Calculated properties

compound, space group, case, theory, result
Mo₂SnC, P6̄m2, in the unit cell of Mo₂GaC, DFT-PBEsol, D(E) averaged from about 0.2 eV below to about 0.2 eV above EF 0.736 states/eV per atom; average vF 4.421 10⁵ m/s; direction-averaged Drude plasma frequency 5.984 eV; ab-plane unscreened plasma frequency 6.421 eV; intraband plasma frequency ωp (E ∥ c) 4.996 eV; ρ0λ averaged over transport directions 7.158 10⁻¹⁶ Ω m²
MoCu₃Zn₂, P4/mmm, -, DFT (LDA), D(E) averaged from about 0.2 eV below to about 0.2 eV above EF 0.450 states/eV per atom
Ag₂ZnPbTe₄, I4̄, -, DFT-r2SCAN, D(E) averaged from about 0.2 eV below to about 0.2 eV above EF 0.134 states/eV per atom
Ir₂CuAl, P4/mmm, -, AM05, D(E) averaged from about 0.2 eV below to about 0.2 eV above EF 0.943 states/eV per atom; average vF 3.066 10⁵ m/s
LiZn₂GaPb, I4̄m2, in the unit cell of LiZn₂GaAl, r2SCAN+SOC, D(E) averaged from about 0.2 eV below to about 0.2 eV above EF 0.173 states/eV per atom
MoIr2, Cmcm, -, DFT-PBEsol, D(E) averaged from about 0.2 eV below to about 0.2 eV above EF 0.649 states/eV per atom
Ba2Pt2Zn, R-3m, on the lattice of Ba2Rh2Zn, rMS-RPBEl, D(E) averaged from about 0.2 eV below to about 0.2 eV above EF 0.505 states/eV per atom
TaVMoP₃, Cm, -, MS-PBEl, D(E) averaged from about 0.2 eV below to about 0.2 eV above EF 0.442 states/eV per atom
Sc2HfInC, P4/mmm, "+1.5% uniaxial strain along [110], other dimensions held", DFT-HSE06, "D(E) averaged from about 0.2 eV below to about 0.2 eV above EF 0.329 states/eV per atom; E_strain 3.015 meV/atom; σ (uniaxial, tension positive) 3.420 GPa"
BaGaSi, P-6m2, -, HSE12, D(E) averaged from about 0.2 eV below to about 0.2 eV above EF 0.324 states/eV per atom; average vF 6.513 10⁵ m/s
InSn, Pmmn, -, SG4, D(E) averaged from about 0.2 eV below to about 0.2 eV above EF 0.465 states/eV per atom
MoPt₂Au₂, P3̄m1, -, OFR2, D(E) averaged from about 0.2 eV below to about 0.2 eV above EF 0.849 states/eV per atom
Ru₂AlSi, Fm3̄m, "uniaxial [110] strain of +1%, laterally clamped", DFT-PBEsol, "D(E) averaged from about 0.2 eV below to about 0.2 eV above EF 0.438 states/eV per atom; average vF 6.011 10⁵ m/s; E_strain 1.626 meV/atom; σ (uniaxial, tension positive) 4.064 GPa"
Re₂Al, I4/mmm, -, DFT-r2SCAN, D(E) averaged from about 0.2 eV below to about 0.2 eV above EF 0.447 states/eV per atom; direction-averaged Drude plasma frequency 4.860 eV; ab-plane unscreened plasma frequency 5.086 eV; intraband plasma frequency ωp (E ∥ c) 4.373 eV; ρ0λ averaged over transport directions 12.02 10⁻¹⁶ Ω m²; ab-plane ρ × λ 11.34 10⁻¹⁶ Ω m²
BaRhGeSi₂, I4mm, -, DFT-PBEsol, D(E) averaged from about 0.2 eV below to about 0.2 eV above EF 0.391 states/eV per atom; Hill-averaged shear modulus GH 48.34 GPa; modulus of elasticity (Hill average) 124.2 GPa; elastic stiffness c11 150.2 GPa; elastic stiffness c12 68.73 GPa; elastic stiffness c13 68.39 GPa
Ir₄Co, R3̄m, -, DFT-HSE06, D(E) averaged from about 0.2 eV below to about 0.2 eV above EF 0.620 states/eV per atom; spin polarisation of the electronic states near the Fermi level 11.55 %; maximum spin magnetic moment on a single atom 2.262 μB